Computed values

[PBEsol] Cs2Y2S3Te (space group #156), (11-20) face, 8.3-Å-thick slab: ionisation energy = 3.93 eV
[LDA] BaCu2S2 (space group #62), (001) face, 10.2-Å-thick slab: ionisation energy = 2.74 eV
[GAM] C3NH5Br, I substituting for Br in a sheet, 1 in 4 (remark: doubtful): ionisation energy = 6.28 eV
[PBEsol] SrGaN (space group P4/nmm), (100) surface, 5.7 Å film: ionisation energy = 3.51 eV
[PBEsol] Pt3S2Se4, sheet: ionisation energy = 5.78 eV
[TASK] BeZnS2 (space group #31), (100) face, 10.8-Å-thick slab: ionisation energy = 6.60 eV
[r²SCAN] InGaSb2 (space group #31), (110) face, 8.7-Å-thick slab: ionisation energy = 4.83 eV
[GAM] Pb6Se5Te (space group #12), (010) face, 13.1-Å-thick slab: ionisation energy = 4.52 eV
[r²SCAN] Bi2InO4F (space group #12), (010) face, 6.8-Å-thick slab: ionisation energy = 6.20 eV
[HSE06] Zr4SnSe10, freestanding sheet: ionisation energy = 6.37 eV
[HSEsol] CdHg4Se3Te2 (space group #44), (100) face, 6.7-Å-thick slab: ionisation energy = 5.55 eV
[PBEsol] In2Al2AsSb3 (space group P1), (010) surface, 4.4 Å film: ionisation energy = 5.05 eV
[PBEsol] perovskite CaFeO3 (space group #62), (100) face, 5.3-Å-thick slab: ionisation energy = 5.64 eV
[r²SCAN] YSeF (space group P63/mmc), (10-10) surface, 10.5 Å film: ionisation energy = 6.57 eV
[r2SCAN+rVV10] Cd3O2S (space group #9), (010) face, 17.0-Å-thick slab: ionisation energy = 6.11 eV
[HSE06] TlTaF6 (space group Fm-3m), (001) surface, 9.4 Å film: ionisation energy = 9.39 eV
[HSE06+D3] HfS2Br2 (space group #12), freestanding sheet, 1-layer slab: ionisation energy = 6.75 eV
[HSEsol] SrGeF, (11-20) film, about 8 Å thick (on the ordered crystal's own axes): ionisation energy = 3.55 eV
[PBEsol] Tl2HfSe3 (space group #11), (010) face, 7.9-Å-thick slab: ionisation energy = 5.38 eV
[HSE12s] Hf2PtSe3Te3 (space group #8), freestanding sheet, 2 layers thick (remark: doubtful: this k-mesh is coarse for a metal): ionisation energy = 5.09 eV
[r²SCAN] MgY2HfO6 (space group #14), (010) face, 11.3-Å-thick slab: ionisation energy = 6.10 eV
[HISS] half-Heusler LiGaSi, (110) face, 16.4-Å-thick slab: ionisation energy = 4.24 eV
[HLE16] Cd2HgTe3, (100) film, about 14 Å thick ({11-20} on the underlying hexagonal axes): ionisation energy = 6.55 eV
[HSEsol] beta-LiAlH4, (001) face, 5.2-Å-thick slab: ionisation energy = 7.19 eV